Formula; Symmetry; Theory; Density ρ [g/cc]; Energy relative to competing phases [meV per atom]; Cohesive energy of the solid [eV per atom]; N(EF) [per eV per atom]
hexagonal AuSiTh; P6̄m2, no. 187; r²SCAN; 11.36; -27; 5.53; 0.76